Computed values

According to HSE06 on r2SCAN geometries, an O atom (bonded to 3 In and 1 Ga; 3.10 Å from the defect) at interstitial H (charge +1; as a hydroxyl; nearest metals In at 2.4 Å, In at 2.6 Å, In at 2.6 Å, In at 2.8 Å and In at 2.9 Å) in amorphous oxide of In and Ga in the atomic ratio 3:1 (remark: such values missed their lab check; a learned potential made the glass) has a ¹⁷O QCC (C_Q) of 1.69 MHz. According to HSE, a Ge_La-N_O pair in hexagonal La₂O₃ (No. 164) (in its lowest form at each charge) (remark: not checked against measurements) has a relaxation volume in charge state 0 of 0.0 Å3, a formation energy sensitivity to equibiaxial tensile strain in the (001) plane for the defect with charge 0, ∂E_form/∂ε of 158 meV/% and a strain derivative of the defect formation energy under uniaxial tension along [100], charge state 0 of 27 meV/%. At the PBEsol at r2SCAN's lattice level, an Al_Si-N_O pair in zircon-type HfSiO₄ (charge +3, C1 symmetry, local vibrational mode: the only one, mainly a stretch of O-N) (remark: its lab check passed, but had no case like this) shows a harm. freq. of 1753 1/cm. According to ωB97X-D3(BJ), gaseous SbMe2(NEt2) (name: (diethylamido)dimethylantimony) has a zero-point energy correction of 5.783 eV. According to B3LYP-D4/C-PCM with no outer waters, aqueous [TiF4(OH)(H2O)]²⁻ (octahedral, doublet) has a highest vibrational wavenumber in the harmonic approximation of 3839 1/cm. According to r²SCAN, a Sn_Ge-Fᵢ pair in zinc-blende SiGe (an ordered alloy, charge +1, C1 but nearly Cs symmetry, local vibrational mode: the highest of 5 found about its light atoms, mainly a stretch of Si-F) (remark: the defect has a further local mode, which wasn't calculated) has a harm. freq. of 695 1/cm, a harmonic wavenumber for a supercell of 64 lattice sites with single-k-point sampling of 694 1/cm and a harmonic frequency with one ²⁸Si atom 1.68 Å from the defect's F replaced by ³⁰Si of 687 1/cm. According to LAK on r2SCAN geometries, an O atom (bonded to 1 Ga and 2 Zn; 2.68 Å from the defect) at an O vacancy holding one H (charge -1; as H on metal; the missing O was bonded to 1 In and 2 Ga; nearest metals Ga at 1.9 Å, Ga at 1.9 Å, Zn at 3.0 Å, Ga at 3.1 Å and Ga at 3.2 Å) in amorphous InGaZnO_x (In/Ga/Zn molar ratio 1/2/1) (remark: such values missed their lab check; a learned potential made the glass; it may ionize in a larger cell; metals trap two of the electrons, and in HSE06 such forms are almost never as stable as charge +1; includes a lasting rearrangement of the glass) has a ¹⁷O QCC (C_Q) of 4.55 MHz. At the RPBE on r2SCAN geometries level, the recoil ejection of Si from the surface of rearranged form of amorphous Si3N4 with NH2 and NH, then modified (added HF: 3.4 per nm²) (kick along the outward normal to the Si atom and not to its ligands, which has 3 Si-N and 1 Si-F bonds to the surface or its ligands and lies 2.02 Å below the highest atom, 1.16 nm² cell at 0 K) (remark: not checked against measurements; a learned potential made the glass) shows a rigid dissociation energy for loss of neutral Si (no atoms relaxed) of 17.20 eV. At the r²SCAN level, Ta on Hf's site next to Y on Hf's site in HfO2 (Pca21) (in its lowest form at each charge) (remark: not checked against measurements) shows a charge-state transition level (-/0) referenced to the VBM of 4.09 eV, a dε(0/-1)/dP, referenced to the VBM of 14 meV/GPa and a d[E_C − ε(0/-1)]/dP of -3 meV/GPa. At the GGA-PBEsol level, Th substituting for Ir at the Σ5 (210)[001] symmetric tilt grain boundary in fcc Ir (one Th atom per 0.17 nm² of boundary, pulled along its normal at 0 K with the lateral lattice held, 30-site bicrystal 3.9 Å across at its narrowest with boundaries 13 Å apart, strain counted from the clean bicrystal's length, tension positive) shows a normal stress under 21% tensile strain of 23.6 GPa. At the r2SCAN+rVV10 level, one Ar atom on unsupported pristine monolayer WSe₂ in the 1H phase (at the transition state for passing through) (remark: bonds of the sheet break open; new bonds form within the sheet) shows a perpendicular distance to the sheet mid-plane of 1.06 Å, a net Bader charge of argon of -0.08 e, a distance d(Ar–W) from the guest Ar to the sheet's closest W of 2.37 Å, an enlargement of the opening, measured as the mean in-plane movement of the guest's nearest neighbours away from it of 1.59 Å, a largest atomic shift in the 2D host lattice of 1.62 Å and an energy penalty for distortion of the host sheet of 7.37 eV. According to r2SCAN on r2SCAN+rVV10 geometries, an unsupported (0001) slab of corundum-type α-Al₂O₃ (space group R3̄c) containing 7 cation layers (indexed on a 4.8 × 4.8 × 13.0 Å cell, 2×2 cell, bare, doped with 2 Mg for Al and 1 O vacancy per 78 Å² cell, dopants in the second cation layer) (remark: not checked against measurements) has a solution energy (taking up rock-salt MgO and giving off corundum) of 1.487 eV per Mg and a dopant-induced shift in the vacuum-level step ΔE_vac (dopant side minus far side) of -0.10 eV. According to HISS, a Ga_Zn-Zn_Ga pair in InGaZnO₄ (No. 10) (with its cations ordered, net spin 1 μB at charge +1 and 0 μB at charge 0, in a metastable form at charge 0) (remark: the carrier changes its orbital on the way; such barriers missed their lab check, and real ones can be far lower) has a classical activation energy for electron capture at charge +1, from the CC diagram of 0.71 eV, a ΔE_b for e⁻ capture (Marcus), initial charge state +1 of 0.94 eV and a Marcus barrier for valence-band hole capture by the 0 charge state of 0.03 eV. At the optB88-vdW//rev-vdW-DF2 level, the surface reaction in which Rh(cod)(Cp)* splits into Rh(cyclo[CH₂CH₂CHCHCH₂CHCHCH])(Cp)* and H* on a Rh(100) slab (cod: 1,5-cyclooctadiene) (remark: the same calculation in rev-vdW-DF2 missed its lab check) shows a barrier height from the adsorbed reactant to the transition state of 1.01 eV and an apparent activation energy relative to the gas-phase reactant of -0.94 eV. According to r²SCAN, a Zn atom (bonded to 4 O; 2.74 Å from the defect) at an O vacancy holding two H (charge 0; as two H on metals; the missing O was bonded to 2 In and 2 Zn; nearest metals Zn at 1.8 Å, In at 2.2 Å, In at 2.4 Å, Zn at 2.6 Å and Ga at 3.3 Å) in amorphous InGaZnO_x (In/Ga/Zn molar ratio 1/1/2) (remark: such values missed their lab check; a learned potential made the glass; the sign means little, as η is near 1) has a ⁶⁷Zn quadrupolar coupling constant C_Q of 23.1 MHz and an EFG asymmetry parameter η of 0.96. According to r2SCAN+rVV10, the ligand transfer F* + Al(CH3)3 → CH3* + AlF(CH3)2, which hands CH3 to a top Hf atom (originally bonded to 6 F; already with 1 CH3 in place of as many F) on HfF₄ (100) (1.52 nm² cell) (remark: this method missed its lab check on barriers; a higher saddle may lie on the way; a lower path may exist; a more strongly bound state lies off this path; the product has a lower form; the saddle may be that of another motion) has an effective barrier including desorption, defined as the largest rise from any state to a later state of 2.19 eV. At the TASK on r2SCAN geometries level, GaAlAs2 (P-4m2) with Cd on 12.5% of the Al sites (1.4×10²¹ cm⁻³) (ordered alloy, periodic array of neutral dopants, at the undoped r2SCAN lattice, no spin-orbit coupling) (remark: the same calculation in HSE06 missed its lab check) shows a calculated Δ(E_C − E_V) on doping for the host-like band edges of -0.134 eV. At the r²SCAN level, a Zn atom (bonded to 4 O; 2.65 Å from the defect) at interstitial H (charge -1; as a hydroxyl; nearest metals Zn at 2.4 Å, Zn at 2.4 Å, Zn at 2.6 Å, Zn at 2.7 Å and Zn at 3.2 Å) in amorphous oxide of Ga and Zn in the atomic ratio 1:1 (remark: such values missed their lab check; a learned potential made the glass; metals trap two of the electrons; includes a lasting rearrangement of the glass) shows a ⁶⁷Zn quadrupolar coupling constant C_Q of 20.4 MHz and an EFG asymmetry parameter η of 0.05. At the dielectric-dependent r2SCAN hybrid on r2SCAN geometries level, Mg on Si's site at the Si core of the basal 30° Shockley partial in SiC (P63mc) (4H polytype, Burgers vector 1/3⟨1-100⟩, line along ⟨11-20⟩, glide plane (0001), core structure: glide set, with its core atoms paired along the line, one defect per 12.3 Å of line) (remark: the same calculation in r2SCAN missed its lab check in Si) shows a defect–dislocation interaction energy at E_F = E_g/2 above the VBM, attraction counted as positive, charge 0 at the core and -2 in bulk of 1.44 eV. According to HSE06+D3(BJ), a missing Se atom near the interface between an amorphous Al₂O₃ overlayer and monolayer WSe₂ (1.6 Å into the monolayer WSe2 from interface 1) (remark: one site in one model; one charge is only metastable; includes a wider rearrangement of the stack; this method missed its lab check) has an energy separation from the monolayer WSe₂ VBM up to the (-1/-2) transition level of 1.86 eV. According to LDA, TiO₂ (anatase, 16 f.u.) with Ti partially replaced by 1 Be and 2 Sb (lowest arrangement found, stress-free, space group P1, the ideal anatase cell's axes a ≤ b) (remark: not checked against measurements; includes local shifts around the defects) has an average Ti polar off-centering along a of 0.003 Å, an average polar shift of Ti in the b direction of 0.014 Å and a site-averaged Ti polar displacement δ_c of 0.018 Å. At the r2SCAN+rVV10 level, Tm-substituted m-phase ZrO₂ (P21/c) with a Tm cation fraction of 6.25% and a compensating O-vacancy fraction of 1.56% (stress-free, one quasi-random Zr30Tm2O63 cell) (remark: not checked against measurements) shows a smallest pseudocubic lattice constant of 5.147 Å, an intermediate edge length of the pseudocubic cell of 5.240 Å and a longest pseudocubic axis of 5.305 Å. At the r²SCAN level, a Zn atom (bonded to 4 O; 3.64 Å from the defect) at an O vacancy with one H 3.5 Å away (charge -1; as H on metal; the missing O was bonded to 1 In, 1 Ga and 1 Zn; the metals nearest to the vacant site are Zn at 1.7 Å, In at 1.9 Å, In at 2.4 Å, Zn at 3.3 Å and In at 3.4 Å) in amorphous InGaZnO_x (In/Ga/Zn molar ratio 2/1/2) (remark: such values missed their lab check; a learned potential made the glass; it may ionize in a larger cell; metals trap two of the electrons, and in HSE06 such forms are almost never as stable as charge +1) shows a ⁶⁷Zn quadrupolar coupling constant C_Q of 25.6 MHz and an EFG asymmetry parameter η of 0.63. At the RPBE on rescaled rev-vdW-DF2 geometries level, F at a subsurface interstitial site of Si-terminated tetragonal WSi₂(112) (the most weakly bound atom of an adsorbed layer of 9.7 F atoms/nm² (8 per cell), with the others left on the surface, most stable site 2.15 to 4.3 Å deep) (remark: the same calculation in rev-vdW-DF2 missed its lab check on pure metals; metastable, as a structure with a displaced host atom lies lower; reference state: metastable, as a structure with another adatom moved lies lower) shows a ΔE vs. F(ads) of 5.03 eV. At the GGA-PBEsol level, the band of the Hf-Cl stretch of Cl bonded to Hf (one mode per cell) at the reacting site after the step HfCl4 → HfCl3* + Cl* on bare β-Ga2O3(010) (1.4 nm² cell) (remark: such values missed their lab check in r2SCAN+rVV10; other bonds also changed, which the equation doesn't show; the product may have lower forms) shows a harm. freq. of 388 1/cm. According to PBEsol at r2SCAN's lattice, C on O's site next to W on Hf's site in HfZrO4 (Pc) (polar orthorhombic phase, Hf and Zr in alternate (001) planes, charge 0, at a 3-fold site of O, C1 symmetry, local vibrational mode: the only one, mainly a stretch of W-C) (remark: its lab check passed, but had no case like this) has a harm. freq. of 1045 1/cm. According to rev-vdW-DF2, the reaction Si2Cl6* → SiCl2SiCl3* + Cl* on Co/Si-terminated CoSi(100) precovered with 1.9 (EtCp) per nm² (1.56 nm² cell) (remark: this method missed its lab check on clean surfaces' barriers; the clean surface's cell may differ in width) has a ΔE_TS relative to the clean surface (gas-phase reference for both) of 0.23 eV. At the r2SCAN+rVV10 level, the etch step (*C)3CH + CF3(g) → (*C)3C• + CHF3(g) (CF3• taking H) on H-covered diamond(111) at 1 monolayer (H : top C = 1:1) (0.88 nm² cell) shows a transition-state shift in the cell's outward dipole moment, referenced to the surface before the step of -0.32 e Å and a Δμ per cell along the outward normal (final minus initial surface, any gaseous product removed) of -0.06 e Å. According to r²SCAN, Ar at the Σ17 (410)[001] symmetric tilt grain boundary in fcc Cu (most stable site, one solute atom per 0.79 nm²) has a shortest Ar-Cu distance from the solute of 2.75 Å, a QTAIM charge of the Ar solute of -0.11 e and a volume of the Voronoi polyhedron around the Ar solute of 16.8 Å3. According to rev-vdW-DF2, the band of the torsion of OH bonded to Si (one mode per cell) at the reacting site before the step O-HfCl3* + MeNH2 → O-HfCl2(NHMe)* + HCl (earlier: HfCl4 binds at O-H and loses Cl as HCl) on α-cristobalite SiO₂(101) with a single-silanol density of 4.9 nm⁻² (1.6 nm² cell) (remark: such values missed their lab check in r2SCAN+rVV10) has a harm. freq. of 501 1/cm. At the harmonic transition-state theory on r2SCAN+rVV10//rev-vdW-DF2 level, the reaction Al(N(CH3)2)2Cl* → Al(N(CH3)2)2* + Cl* on Al-terminated NiAl(100) (remark: the same calculation in rev-vdW-DF2 missed its lab check on barriers) shows a log10 of the forward rate constant in s⁻¹ at 200 °C of 5.4, a log10 of the forward rate constant in s⁻¹ at 300 °C of 7.0, a log10 of the forward rate constant in s⁻¹ at 400 °C of 8.1, a log10 of the reverse rate constant in s⁻¹ at 300 °C, per site at unit coverages of 7.9 and a log10 of the reaction probability per gas-surface collision at 300 °C of 0.0. According to transition-state theory on r2SCAN+rVV10, the reaction GeH3SiH3(g) + H* → GeH3* + SiH4(g) (exchange with a surface group; the molecule's Ge atom gives one of its own H atoms to the leaving group, and takes the surface's) at a surface Si atom on H:Si(111) surface (1.15 nm² cell) (remark: not checked against measurements) has a log10 of the reaction rate per free site (s⁻¹) from the gas phase at 1 Torr and 400 °C of -6.7, a log10 of the reaction rate per free site (s⁻¹) from the gas phase at 1 Torr and 600 °C of -4.4, a log10 of the reaction rate per free site (s⁻¹) from the gas phase at 1 Torr and 800 °C of -2.9, a log10 of the reaction rate per free site (s⁻¹) from the gas phase at 1 Torr and 1000 °C of -1.9 and a common logarithm of the rate coefficient in s⁻¹ for reaction from the adsorbed state at T = 400 °C of 2.4.